First-principles data

KRbSn$_{2}$O$_{3}$ (R$\bar{3}$m) by PBE+D3(BJ) (remark: doubtful: the cell and its end members may not have kept one structure) -> enthalpy of mixing ΔH$_{mix}$ from the R$\bar{3}$m end members Rb$_{2}$Sn$_{2}$O$_{3}$ and K$_{2}$Sn$_{2}$O$_{3}$ 3.522 meV/atom